Simulation summary

WC predicts that Mn (space group P6/mmm) has a mean density of states in a window of roughly ±0.4 eV centred on EF of 1.145 states/eV per atom.
r2SCAN predicts that In5NP2Sb2(11-20) (space group R3m, no. 160) (film thickness 6.3 Å) (remark: doubtful: the cells may differ in a second way, such as a distortion that only some of them made, so their differences needn't come from the stated change) has an EA of 4.33 eV.
PBEsol gives the neutral C interstitial in ZnAl intermetallic (space group P4/nmm, no. 129) (32-atom supercell, Al-rich conditions) (remark: doubtful) a formation enthalpy of 1.36 eV.
optB86b-vdW+SOC predicts that NbNi8 intermetallic (space group I4/mmm, no. 139) has a computed energy band gap of 0.00 eV.
MACE-MPA-0 (machine-learned potential) predicts that La2AsSb (space group P63/mmc, no. 194) has a mean atomic volume of 33.0 Å³/atom.
r2SCAN predicts that the (11-20) surface of LaTaSi3 (space group P63/mmc) (9.3 Å film) has a mean density of states in a window of roughly ±0.2 eV centred on EF of 0.670 states/eV per atom.
PBEsol predicts that the (110) facet of MgAg2Cu intermetallic (space group Fm-3m, no. 225) (film thickness 11.1 Å) has a WF of 4.33 eV.
SOGGA predicts that Mn4Al3GaGe4 (manganese aluminum gallium germanide) (space group I4mm, no. 107) has a mean atomic volume of 14.3 Å³/atom.